DFT results

amorphous In-Ga-Zn oxide (In:Ga:Zn = 1:3:2), Ga atom (neighbours O at 1.82, 1.88 and 1.89 Å; nearest metal Zn at 3.05 Å; 1.66 Å from the defect) with the most spin in its sphere at an O vacancy (charge +1; the missing O was bonded to 2 Ga and 1 Zn; nearest metals Ga at 1.7 Å, Zn at 2.9 Å, Ga at 3.0 Å, Ga at 3.1 Å and Ga at 3.3 Å) by LAK on r2SCAN geometries (remark: a learned potential made the glass; this form is never the stable one in HSE06) => net s spin on the atom (in its PAW sphere) 0.154 electrons, net p spin on the atom (in its PAW sphere) 0.122 electrons, net d spin on the atom (in its PAW sphere) -0.001 electrons
amorphous InGaZnO₄ cooled from the melt at 270 K/ps, O atom (bonded to 3 In and 1 Zn; 2.98 Å from the defect) at interstitial H (charge -1; as a hydroxyl; nearest metals Zn at 2.6 Å, Zn at 2.7 Å, Zn at 2.8 Å, In at 2.9 Å and In at 3.3 Å) by LAK on r2SCAN geometries (remark: such values missed their lab check; a learned potential made the glass; metals trap two of the electrons, and in HSE06 such forms are almost never as stable as charge +1; includes a lasting rearrangement of the glass) => quadrupole coupling C_Q of ¹⁷O -1.70 MHz
Mg and Ti co-doped wurtzite AlN (16.7% and 16.7% of cation sites, respectively), (0001) film at -1% biaxial strain, one quasi-random Al32Mg8Ti8N48 cell by r2SCAN+rVV10 => effective coordination number of N 3.8, mean bond length of N 1.907 Å
the Σ43 (761)[-111] symmetric tilt grain boundary in bcc W by r2SCAN + Landauer transport (remark: this method missed its lab check) => specific resistance 1.03 fΩ m², mean electron reflection probability 45.6 %, Landauer conductance per area 0.4416 ×10¹⁵ S/m²
amorphous Ga2O3, O vacancy (charge +1; the missing O was bonded to 2 Ga; nearest metals Ga at 1.9 Å, Ga at 2.9 Å, Ga at 3.1 Å, Ga at 3.4 Å and Ga at 3.5 Å) by r2SCAN (remark: not checked against measurements; a learned potential made the glass; this form is never the stable one in HSE06) => standard deviation of the whole ESR pattern from In, Ga and H hyperfine splittings 189.8 mT, standard deviation of the whole ESR pattern from In, Ga and H hyperfine splittings (without the nucleus that adds most) 2.2 mT, participation ratio of the spin (as a share of a cell of about 180 atoms) 0.015
SrTiO₃ (perovskite, 8 f.u. cell, 2 Zr in place of Ti), one quasi-random cell, stress-free, space group Cc, pseudocubic axes a ≤ b ≤ c by PBEsol (remark: not checked against measurements; the cell is polar, so this may be a frozen ferroelectric's response; omits the quantum motion that keeps real SrTiO3 non-polar; includes local shifts around the defects) => ionic polarization from formal charges 17.3 μC/cm²
OH-covered m-HfO₂(1̄11) with 2.3 nm⁻² on-top and 2.3 nm⁻² bridge-bonded OH, after one-for-one Cl-for-OH exchange of 3.1 OH nm⁻², 1.31 nm² cell by r2SCAN+rVV10 => number of broken back bonds in the cell 0.0
gaseous Sn(OH)3, name: trihydroxotin by binary-encounter-Bethe (BEB) theory on Hartree-Fock orbitals with an ωB97M-V threshold (remark: not checked against measurements) => electron-impact ionization rate coefficient (Maxwellian electrons, kT = 2 eV) 1.5e-16 m³/s, electron-impact ionization rate coefficient (Maxwellian electrons, kT = 3 eV) 1.2e-15 m³/s, electron-impact ionization rate coefficient (Maxwellian electrons, kT = 5 eV) 8.8e-15 m³/s, electron-impact ionization rate coefficient (Maxwellian electrons, kT = 10 eV) 5e-14 m³/s
polar orthorhombic (Pca21) HfO₂ with Al on 6.25% of the cation sites and compensating vacancies on 1.56% of the O sites, (001) film at -3% biaxial strain, one quasi-random Hf30Al2O63 cell, uniform polarization reversal with oxygen crossing the cation planes, through Pbcm by r2SCAN+rVV10 (remark: not checked against measurements) => switching barrier 119.8 meV per formula unit, energy of the reversed state relative to the start, with the dopants left in place 15.9 meV per formula unit, spontaneous polarization (half the charge switched along c) 66.8 μC/cm²
β-Si₃N₄, Ti substituting for Si, neutral, 1e20 defects/cm³, averaged over directions by PBEsol (partly with r2SCAN force constants) + T-matrix and Boltzmann transport (remark: the same calculation in r2SCAN missed its lab check; this method makes the pure crystal's conductivity far too high; a defect's relative effect may be much too large) => reduction of the lattice thermal conductivity at 300 K 46 %
amorphous 4:2:3 indium-gallium-zinc oxide, H atom (of a hydroxyl; nearest O at 1.005 and 1.69 Å; its O has Zn at 1.97 Å (which has 4 O), In at 2.15 Å (5 O), Zn at 2.24 Å (4 O)) at interstitial H (charge +1; as a hydroxyl; nearest metals Zn at 2.4 Å, In at 2.5 Å, Zn at 2.6 Å, In at 2.7 Å and Ga at 3.0 Å) by r2SCAN (remark: such values missed their lab check, which had only other elements; a learned potential made the glass) => quadrupole coupling C_Q of ²H 0.183 MHz, field-gradient asymmetry η 0.08
rupture of the Si–N linkage upon H₂PO₄⁻ attack on Si(NHSiH₃)₂(OH)–NHSiH₃ (a molecular model of silicon nitride) in aqueous media, 3 further explicit waters, etchant at 1 mol/L, an alternative to the lowest path found, associative path by LC-ωPBE-D3(BJ)/SMD//B3LYP-D4 (remark: this method missed its lab check; ωB97M-V's Si-N barriers are far below those from measured etch rates) => Gibbs energy barrier at 25 °C (largest rise from the reactants or any minimum reached first) 59.7 kJ/mol
Si dangling bond back-bonded to two Si and one O near the SiO₂/Si(001) interface, 1.2 Å into the Si from interface 1, total charge 0, reaction: Si• + H2O → Si-OH + H by LC-ωPBE + transition-state theory with a kT/h prefactor (remark: one path at one site in one model; the released atom ends up bonded, not free; an end point may not be fully relaxed; more than one step, with one saddle converged; not checked against measurements) => log10 of the zero-point-corrected reverse rate per second (at 125 °C) -3.0, log10 of the zero-point-corrected reverse rate per second (at 400 °C) 3.7
Ru (0001), bare, reaction RuCp2 → C10H9Ru* + H* (by C-H scission; RuCp2 = bis(cyclopentadienyl)ruthenium) at a full inhibitor layer of butanal (bound by butanal → C4H7O* + ½ H2; 3.8 per nm²), less one molecule per cell,, 1.57 nm² cell, gas at 10 Pa by transition-state theory on rev-vdW-DF2//r2SCAN+rVV10 (remark: not checked against measurements; assumes that the H is carried off; the inhibitors move aside, over an unknown barrier; with estimated vibrations) => log10 of the net rate per site in s⁻¹, ignoring competing reactions (150 °C) 4.2, log10 of the net rate per site in s⁻¹, ignoring competing reactions (250 °C) 4.1, log10 of the net rate per site in s⁻¹, ignoring competing reactions (350 °C) 3.7
Si₃₆N₂₂C₂₈H₅₄ model of a-SiCN:H at 39 at% H, reaction Si-N + NH3 → Si-NH2 + H-N of one molecule with one Si-N bond, at one 1.77 Å bond picked as typical, with the attacked Si bonded to 1 N and 3 C, and the leaving N to 3 Si at angles of 113° and 119° to the bond by r2SCAN on r2SCAN+rVV10 geometries (remark: not checked against measurements; the glass is a bond-switching model) => energy of the molecule beside the bond before it reacts (relative to the free gas and the empty glass) -0.25 eV
TaN (P6̄m2, #187), freestanding [101̄0]-oriented nanowire, 0.46 nm in diameter,, 8 atoms per repeat, as Ta4N4 by PBEsol on rescaled r2SCAN geometries (remark: this method missed its lab check on elements' work functions; partly reconstructed from the ideal cut; counted from a Fermi level inside its gap) => work function 4.06 eV
monoclinic ZrO₂ (P2₁/c, #14), Cl substituting for O, in its lowest form at each charge by r2SCAN (remark: the supercell may bias an open shell's anisotropy; not checked against measurements) => lowest principal value of the elastic dipole (positive if it expands the crystal) (charge 0) 0.7 eV, middle principal value of the elastic dipole (positive if it expands the crystal) (charge 0) 5.7 eV, highest principal value of the elastic dipole (positive if it expands the crystal) (charge 0) 20.0 eV
SiO₂(101) surface (α-cristobalite) bearing 4.9 OH/nm² as single silanols, reaction O-SiH(NMe2)2* + OH → O-Si(NMe2)2(OH)* + H (ligand's substitution by a radical; following O-H* + SiH(NMe2)3 → O-SiH(NMe2)2* + HNMe2; the grafted Si is bonded to one O of the surface), 1.63 nm² cell by rev-vdW-DF2//r2SCAN+rVV10 (remark: not checked against measurements; the surface has already gained unpaired spins) => adsorption energy before reaction (negative if bound) -1.82 eV
rutile TiO2 with 1 Nd for Ti and 1 interstitial H in 8 formula units, lowest arrangement found, stress-free, space group P1, the ideal rutile cell's axes a ≤ b by PBEsol (remark: not checked against measurements; the rutile cell is partly reconstructed; the cell is polar, so this may be a frozen ferroelectric's response; undoped rutile TiO2 comes out much too soft; includes local shifts around the defects) => ionic polarization from formal charges 24.5 μC/cm²
clean (100)-oriented TiN surface, surface Ti atom (bonded to 5 N, and to I of the adsorbate; 0.1 Å below the adsorbate-free surface's top heavy atom; one of 4 alike) beside intact adsorbed HfI4, coverage 0.86 per nm² by RPBE ΔSCF on r2SCAN+rVV10 geometries (remark: its lab check passed, but had no case like this; its calibration, in a metal, may not carry over) => core-level Ti 2p3/2 binding energy (from the Fermi level, calibrated to one measured line) 454.76 eV
bare (111)-oriented iridium surface, S atom (bonded to H and C, and to Ir of the surface) of intact adsorbed BuSH, coverage 0.98 per nm² by RPBE ΔSCF on r2SCAN+rVV10 geometries (remark: not checked against measurements) => core-level S 2p3/2 binding-energy shift (relative to S bonded to H and C in gaseous BuSH, after adding the adsorbate-free surface's work function) -0.07 eV
gas-phase dissociative ionization e⁻ + InHMe → InMe⁺ + H + 2 e⁻ by ωB97M-V//ωB97X-D3(BJ) (remark: not checked against measurements) => thermochemical threshold energy at 0 K 8.82 eV
clean NiSi(010) (Pnma setting, b the shortest axis), reaction MoCl5 → MoCl4* + Cl* at a full inhibitor layer of aniline (bound by aniline → C6H6N* + H*; 2.7 per nm²), 1.13 nm² cell by optB88-vdW//r2SCAN+rVV10 (remark: not checked against measurements; an unconfirmed saddle; the slab has a lower form) => transition-state energy (relative to the separated reactants) -1.99 eV, activation barrier (from the adsorbed state) 0.32 eV
RhAl (Pm3̄m, #221), self-supporting film (orientation (110), thickness 1.05 nm), 5 atomic layers, with 8 H atoms/nm² adsorbed in an ordered layer on the top face by RPBE on rescaled r2SCAN geometries (remark: this method missed its lab check on elements' work functions) => work function (mean of the top and bottom faces) 4.71 eV